[DFT-r2SCAN] interstitial H near the interface of SiO2 on Si(110), 0.2 Å into the Si from interface 1, bonded to 1 Si at charge +1, bonded to 1 Si at charge -1 (remark: one site in one model; one charge is only metastable; the same calculation in HSE06 missed its lab check): transition level above valence band of Si (+1/0) = 1.08 eV
[TASK] O vacancy near the interface in HfO2/SiO2/Si(110), 0.9 Å deep in amorphous HfO2 from its first interface with SiO2, interface 2, site bonded to 3 Hf (remark: one site in one model; a metastable level in HSE06; a lower structure may be missing; the same calculation in HSE06 missed its lab check): transition level above valence band of Si (+2/+1) = 0.82 eV
[DFT-HSE06] interstitial H near the interface of Si3N4 on Si(001), 0.3 Å into the Si from interface 2, bonded to 1 N at charge +1, bonded to 1 Si at charge -1 (remark: one site in one model; a metastable level; the H stays a proton, with its electrons on the stack's own atoms; this method missed its lab check): transition level above valence band of Si (+1/0) = 0.85 eV, transition level below conduction band of Si (+1/0) = 0.28 eV, transition level above valence band of amorphous Si3N4 (+1/0) = 2.28 eV, transition level below conduction band of amorphous Si3N4 (+1/0) = 2.16 eV, transition level above valence band of Si (0/-1) = 0.32 eV, transition level below conduction band of Si (0/-1) = 0.80 eV